1. Ni₃Mn₂As (R3̄m): DFT (r2SCAN) states at the Fermi level 0.33 per eV per atom
2. GaRhCoY₂ (Imm2): DFT (r2SCAN) states at the Fermi level 0.55 per eV per atom
3. In₅Pd₂Y₄ (P2/m): DFT (r2SCAN) states at the Fermi level 0.57 per eV per atom
4. RhRuCa₂Ge₂ (P4̄m2): DFT (r2SCAN) states at the Fermi level 0.50 per eV per atom
5. Bi₄Sc₃Ca₂ (P2₁/c): r2SCAN+rVV10 states at the Fermi level 0.41 per eV per atom
6. Cu₄PdLa (F4̄3m): DFT (r2SCAN) states at the Fermi level 0.64 per eV per atom
7. Ga₈Fe₄Zr (I4/mmm): DFT (r2SCAN) states at the Fermi level 0.43 per eV per atom
8. AuCaSr₂N (P4/mmm): r2SCAN+rVV10 states at the Fermi level 0.49 per eV per atom
9. Ni₄Sc₂P₃ (P6̄2m): DFT (r2SCAN) states at the Fermi level 0.42 per eV per atom
10. RhV₂Nb₃ (Cmmm): DFT (r2SCAN) states at the Fermi level 0.63 per eV per atom
11. Rh₂Ca₃Sr₂ (C2/m): DFT (r2SCAN) states at the Fermi level 0.53 per eV per atom
12. VLaN₂ (C2): DFT (r2SCAN) states at the Fermi level 0.24 per eV per atom